Simulation summary

CCSD(T)//PBE0-D3(BJ) gives the gas-phase reaction Al(C2H5)2(MeCp) → AlH(C2H5)(MeCp) + C2H4 (remark: the same calculation in ωB97M-V missed its lab check on main-group barriers) an enthalpy of activation at 298 K for a single step of 161.8 kJ/mol.
ωB97M-V/SMD//B3LYP-D4 predicts that the breaking of the Si-N bond in a cluster model of SiCN, Si(CH3)2(NH2)-NHSiH3, on reaction with F⁻ in the aqueous phase (with 3 extra explicit water molecules and 1 M etchant, via an associative route) (remark: this method missed its lab check) has a free energy of the pre-reaction complex with respect to the isolated reactants at 25 °C of 22.8 kJ/mol, a relative Gibbs energy of TS1 (Si-F formation, 25 °C, separated reactants taken as zero) of 87.1 kJ/mol, a ΔG of the adduct intermediate with respect to the separate reactants at 25 °C of 79.7 kJ/mol, a Gibbs free energy ΔG at 25 °C of the second transition state, in which the Si–N bond breaks and H is transferred, referenced to infinitely separated reactants of 97.5 kJ/mol and a G(product complex) − G(separated reactants) at 25 °C of 54.0 kJ/mol.
scalar-relativistic CCSD(T) gives the isolated neutral Sn–Cs diatomic system (state: lowest found, energy reference: free atoms) (remark: not checked against measurements) an interatomic potential energy U(r) at r = 0.45 Å of 4994.0 eV, an interatomic potential energy U(r) at r = 0.5 Å of 3691.0 eV, an interatomic potential energy U(r) at r = 0.6 Å of 2071.1 eV, an interatomic potential energy U(r) at r = 0.7 Å of 1232.6 eV, an interatomic potential energy U(r) at r = 0.8 Å of 785.9 eV and an interatomic potential energy U(r) at r = 0.9 Å of 501.7 eV.
r2SCAN+rVV10//rev-vdW-DF2 predicts that AlCl3(a) → AlCl2(a) + Cl(a) on Al3Sc(111)-Al/Sc (remark: this method puts whole depositions too far uphill) has a surface reaction energy ΔE, each adsorbate in its own cell of -0.25 eV.
DFT (PBEsol) gives Mg at the Zn position in wurtzite ZnO [P63mc] (neutral charge state) a Mg-O bond length (4 nearest O atoms) of 1.97 Å and a Mg–O bond-stretching force constant (4 nearest O neighbours) of 6.4 eV/Å².
r2SCAN+rVV10//rev-vdW-DF2 gives cyclo-C(CH2CH3)CH2CH2CH2CHCH adsorbed on Ru(10-15) (remark: the same calculation in rev-vdW-DF2 missed its lab check) a formation energy referenced to gas-phase CH4 and H2 of 4.67 eV.
hybrid DFT (HSE06) gives V_O–N complex near the a-Al2O3/a-In3GaZn2O8 interface (0.4 angstroms inside the Al2O3 (amorphous) from interface 1) (remark: one site in one model; this method missed its lab check) an E_t − E_v (+2/+1), a-In3GaZn2O8 of 1.45 eV and an E_t − E_v (+1/-1), a-In3GaZn2O8 of 1.53 eV.
rev-vdW-DF2 predicts that the reaction Mo(PhEt)* + O* → Mo* + cyclo[C(CH2CH3)(O)CHCHCHCHCH]* on Mo(321) (PhEt: ethylbenzene) (remark: this method puts whole depositions too far uphill) has a surface reaction energy ΔE, each adsorbate in its own cell of 1.69 eV.
hybrid DFT (HSE06) gives an O vacancy near the interface of HfO2/SiO2 on Si(001) (2.2 Å into the amorphous SiO2 from interface 1, the upper (001) face of Si against SiO2, at a site bonded to 2 Si) (remark: one site in one model; shallow levels aren't counted) a thermodynamically stable charge state across the entire band gap of Si of 0.00 e.
PBEsol + non-self-consistent spin-orbit coupling on rescaled r2SCAN geometries gives W [Im-3m] a bulk N(E_F) of 0.411 states/(eV atom).
DFT (LDA) gives a 4-layer stack of WS2 in AbA BcB CaC AbA stacking (sites lettered from the bottom, anions in capitals) (remark: not checked against measurements) a fixed lattice constant (a = a_monolayer) of 3.131 Å, a ΔV (top vacuum − bottom vacuum) of -238.3 mV and a 2D electric polarization along the upward surface normal of -2.110 pC/m.
hybrid DFT (HSE06) gives a complex of an O interstitial and an O interstitial in monoclinic HfO2 [P21/c] (charge -1, spin 1/2, about C1 symmetry, nucleus: O with 1 O at 2.01 Å and 3 Hf at 2.08 to 2.25 Å, 2.01 Å from the atom with the most spin) (remark: this charge is never the stable one) a PAW-sphere p spin population of the atom of 0.358 electrons.